Calculated properties

r2SCAN predicts that intermetallic Sc3Au2Sn in Cmmm, orthorhombic has a real dielectric function ε_1(633 nm) of 1.2 and an absorptive part ε_2 of the complex permittivity for 633 nm light of 13.
r2SCAN gives Ta4Ru5Ge in P4/mmm a real dielectric function ε_1(633 nm) of 9.5 and an absorptive part ε_2 of the complex permittivity for 633 nm light of 21.
r2SCAN gives intermetallic Sr2Cu4InSn3 in P-4m2, tetragonal a real dielectric function ε_1(633 nm) of -7.4 and an absorptive part ε_2 of the complex permittivity for 633 nm light of 13.
r2SCAN gives La2Pt4Sb3As in P-4m2 a real dielectric function ε_1(633 nm) of 3.4 and an absorptive part ε_2 of the complex permittivity for 633 nm light of 17.
r2SCAN gives lanthanum copper silicide (La2Cu2Si) in Cmmm, orthorhombic a real dielectric function ε_1(633 nm) of 1.5 and an absorptive part ε_2 of the complex permittivity for 633 nm light of 17.
r2SCAN gives magnesium copper germanide (MgCu6Ge2) in P4/mmm, tetragonal a real dielectric function ε_1(633 nm) of -7.0 and an absorptive part ε_2 of the complex permittivity for 633 nm light of 13.
r2SCAN gives intermetallic ScMgZrCu in P4mm, tetragonal a real dielectric function ε_1(633 nm) of -8.5 and an absorptive part ε_2 of the complex permittivity for 633 nm light of 19.
r2SCAN gives yttrium scandium hafnium arsenide (YSc2HfAs4) in P2/m, monoclinic a real dielectric function ε_1(633 nm) of 9.6 and an absorptive part ε_2 of the complex permittivity for 633 nm light of 9.7.
r2SCAN predicts that calcium rhodium silicide (CaRhSi2) in Pnma, orthorhombic has a real dielectric function ε_1(633 nm) of -5.0 and an absorptive part ε_2 of the complex permittivity for 633 nm light of 19.
r2SCAN gives Sc2Pd9Au in P4/mmm a real dielectric function ε_1(633 nm) of 11 and an absorptive part ε_2 of the complex permittivity for 633 nm light of 20.
r2SCAN gives intermetallic LaSc2Co in P4/mmm, tetragonal a real dielectric function ε_1(633 nm) of -3.5 and an absorptive part ε_2 of the complex permittivity for 633 nm light of 20.
r2SCAN predicts that Ca3Cu2Ge4 in C2/m has a real dielectric function ε_1(633 nm) of 6.3 and an absorptive part ε_2 of the complex permittivity for 633 nm light of 12.
r2SCAN predicts that MgZn3 in P63/mmc has a real dielectric function ε_1(633 nm) of -13 and an absorptive part ε_2 of the complex permittivity for 633 nm light of 41.
r2SCAN gives intermetallic Zr12AuAl3 in P4/mmm, tetragonal a real dielectric function ε_1(633 nm) of -3.9 and an absorptive part ε_2 of the complex permittivity for 633 nm light of 21.
r2SCAN+rVV10 gives tantalum nickel selenide (TaNiSe5) in Cmcm, orthorhombic a real dielectric function ε_1(633 nm) of 2.0 and an absorptive part ε_2 of the complex permittivity for 633 nm light of 16.
r2SCAN gives intermetallic Ti3MoAl in Cmcm, orthorhombic a real dielectric function ε_1(633 nm) of -2.0 and an absorptive part ε_2 of the complex permittivity for 633 nm light of 28.